- Al4 Cu1 Ir3 (P4/mmm, no. 123), neutral interstitial N, simulation box of 32 atoms: SOGGA (remark: doubtful: the average over energy may be far from the value at the Fermi level itself, and can even change the other way) density of states within about 0.4 eV of the Fermi energy 0.221 states/eV per atom
- Ag4 Ir1 Pt7 Zr4 (C2/m, no. 12), near configuration: r²SCAN density of states within about 0.4 eV of the Fermi energy 0.361 states/eV per atom
- A15 Ta₃Sn: r2SCAN+D3(BJ)-ATM+SOC density of states within about 0.4 eV of the Fermi energy 0.944 states/eV per atom
- Ni3Ti-type TiPt₃: HSEsol density of states within about 0.4 eV of the Fermi energy 0.245 states/eV per atom
- La2 Ni3 Rh1 Si4 (P4̄m2, no. 115), neutral interstitial O, simulation box of 30 atoms: HSE06 density of states within about 0.4 eV of the Fermi energy 0.390 states/eV per atom
- Zn2PSb3 (Cmc21): r²SCAN density of states within about 0.4 eV of the Fermi energy 0.167 states/eV per atom
- Au1 Ba1 Ga1 Zn2 (I4mm, no. 107), neutral Au monovacancy, simulation box of 25 atoms: HSE06 density of states within about 0.4 eV of the Fermi energy 0.401 states/eV per atom
- hcp Ru (P63/mmc), Ta substituting for Ru, 1 in 36: BEEF-vdW density of states within about 0.4 eV of the Fermi energy 0.848 states/eV per atom
- Ta3 W1 (P4/mmm, no. 123), neutral Ta monovacancy (next to 4 Ta and 4 W), simulation box of 32 atoms: MS1 (remark: doubtful: the average over energy may be far from the value at the Fermi level itself, and can even change the other way) density of states within about 0.4 eV of the Fermi energy 0.983 states/eV per atom
- Mo2 S5 Se3 Ta2 (P3m1, no. 156), Sc-on-Ta substitution (next to 3 S and 3 Se), 1 out of 6: r2SCAN+D3(BJ) density of states within about 0.4 eV of the Fermi energy 0.307 states/eV per atom
- Mo1 Nb1 S2 Se2, 2D slab: r²SCAN density of states within about 0.4 eV of the Fermi energy 0.511 states/eV per atom
- Au5 Zn2 (C2/c, no. 15): r2SCAN+SOC density of states within about 0.4 eV of the Fermi energy 0.254 states/eV per atom